According to r2SCAN, Sc2NbB6(30-32) surface (P6/mmm) has a work function of 3.89 eV. According to r2SCAN, TaWB(061) surface (Cmcm) has a work function of 4.78 eV. At the r2SCAN level, Ti6AuSb(211) surface (Pm-3) shows a work function of 3.68 eV. At the r2SCAN level, C15 CaPt2(111) surface shows a work function of 3.03 eV.